Simulation summary

CuYOS in P4/nmm, p-type carriers
functional: r2SCAN with spin–orbit coupling
thermoelectric power (TEP) at 300 K with doping of 1e+18 per cubic centimetre: 624 uV/K
thermoelectric power (TEP) at 300 K with doping of 1e+19 per cubic centimetre: 427 uV/K
thermoelectric power (TEP) at 300 K with doping of 1e+20 per cubic centimetre: 236 uV/K
thermoelectric power (TEP) at 300 K with doping of 1e+21 per cubic centimetre: 87 uV/K

(NH4)2SrFe(CN)6·2H2O in C2/c, p-type carriers
functional: r2SCAN with spin–orbit coupling
remark: The holes are so heavy that they may hop rather than move in bands, which the calculation assumes
thermoelectric power (TEP) at 300 K with doping of 1e+18 per cubic centimetre: 722 uV/K
thermoelectric power (TEP) at 300 K with doping of 1e+19 per cubic centimetre: 523 uV/K
thermoelectric power (TEP) at 300 K with doping of 1e+20 per cubic centimetre: 327 uV/K
thermoelectric power (TEP) at 300 K with doping of 1e+21 per cubic centimetre: 145 uV/K

wurtzite-derived beta-copper gallium oxide, p-type carriers
functional: r2SCAN with spin–orbit coupling
remark: The undoped crystal's own electrons and holes change the coefficient by 10 μV/K or more up to 10²⁰ per cm³ at 600 K and up to 10²¹ at 900 K, and the second set's often at heavier doping and lower temperature too. Those values, of which some even have their sign reversed, hang on the gap, and on giving electrons and holes the same relaxation time. r2SCAN usually makes a gap too narrow. HSE06 gives these bands a gap of 1.53 eV; The holes are so heavy that they may hop rather than move in bands, which the calculation assumes
thermoelectric power (TEP) at 300 K with doping of 1e+18 per cubic centimetre: 851 uV/K
thermoelectric power (TEP) at 300 K with doping of 1e+19 per cubic centimetre: 659 uV/K
thermoelectric power (TEP) at 300 K with doping of 1e+20 per cubic centimetre: 461 uV/K
thermoelectric power (TEP) at 300 K with doping of 1e+21 per cubic centimetre: 262 uV/K

BaHf(PO4)2 in C2/m, electrons
functional: HSE06 with spin–orbit coupling
thermoelectric power (TEP) at 300 K with doping of 1e+18 per cubic centimetre: -544 uV/K
thermoelectric power (TEP) at 300 K with doping of 1e+19 per cubic centimetre: -349 uV/K
thermoelectric power (TEP) at 300 K with doping of 1e+20 per cubic centimetre: -180 uV/K
thermoelectric power (TEP) at 300 K with doping of 1e+21 per cubic centimetre: -75 uV/K

3R-MoSeS in R3m, electrons
functional: HSE06 with spin–orbit coupling
thermoelectric power (TEP) at 300 K with doping of 1e+18 per cubic centimetre: -619 uV/K
thermoelectric power (TEP) at 300 K with doping of 1e+19 per cubic centimetre: -422 uV/K
thermoelectric power (TEP) at 300 K with doping of 1e+20 per cubic centimetre: -238 uV/K
thermoelectric power (TEP) at 300 K with doping of 1e+21 per cubic centimetre: -85 uV/K

Ag2GeF6 in P21/c, electrons
functional: r2SCAN with spin–orbit coupling
thermoelectric power (TEP) at 300 K with doping of 1e+18 per cubic centimetre: -402 uV/K
thermoelectric power (TEP) at 300 K with doping of 1e+19 per cubic centimetre: -212 uV/K
thermoelectric power (TEP) at 300 K with doping of 1e+20 per cubic centimetre: -68 uV/K

HgZnS2 in P-4m2, electrons
functional: HSE06 with spin–orbit coupling
thermoelectric power (TEP) at 300 K with doping of 1e+18 per cubic centimetre: -248 uV/K
thermoelectric power (TEP) at 300 K with doping of 1e+19 per cubic centimetre: -90 uV/K
thermoelectric power (TEP) at 300 K with doping of 1e+20 per cubic centimetre: -25 uV/K

BiPdLa in F-43m, p-type carriers
functional: HSE06 with spin–orbit coupling
thermoelectric power (TEP) at 300 K with doping of 1e+18 per cubic centimetre: 331 uV/K
thermoelectric power (TEP) at 300 K with doping of 1e+19 per cubic centimetre: 174 uV/K
thermoelectric power (TEP) at 300 K with doping of 1e+20 per cubic centimetre: 53 uV/K

Zr3TiO8 in I-42m, electrons
functional: r2SCAN with spin–orbit coupling
thermoelectric power (TEP) at 300 K with doping of 1e+18 per cubic centimetre: -697 uV/K
thermoelectric power (TEP) at 300 K with doping of 1e+19 per cubic centimetre: -498 uV/K
thermoelectric power (TEP) at 300 K with doping of 1e+20 per cubic centimetre: -301 uV/K
thermoelectric power (TEP) at 300 K with doping of 1e+21 per cubic centimetre: -121 uV/K

ordered Hg0.5Zn0.5Se0.5S0.5 in R3m, p-type carriers
functional: HSE06 with spin–orbit coupling
thermoelectric power (TEP) at 300 K with doping of 1e+18 per cubic centimetre: 501 uV/K
thermoelectric power (TEP) at 300 K with doping of 1e+19 per cubic centimetre: 310 uV/K
thermoelectric power (TEP) at 300 K with doping of 1e+20 per cubic centimetre: 147 uV/K
thermoelectric power (TEP) at 300 K with doping of 1e+21 per cubic centimetre: 54 uV/K

RbSbBrF3 in P-1, electron transport
functional: HSE06 with spin–orbit coupling
thermoelectric power (TEP) at 300 K with doping of 1e+18 per cubic centimetre: -496 uV/K
thermoelectric power (TEP) at 300 K with doping of 1e+19 per cubic centimetre: -300 uV/K
thermoelectric power (TEP) at 300 K with doping of 1e+20 per cubic centimetre: -128 uV/K
thermoelectric power (TEP) at 300 K with doping of 1e+21 per cubic centimetre: -48 uV/K

SrAg2GeS4 in I222, holes
functional: HSE06 with spin–orbit coupling
thermoelectric power (TEP) at 300 K with doping of 1e+18 per cubic centimetre: 392 uV/K
thermoelectric power (TEP) at 300 K with doping of 1e+19 per cubic centimetre: 203 uV/K
thermoelectric power (TEP) at 300 K with doping of 1e+20 per cubic centimetre: 64 uV/K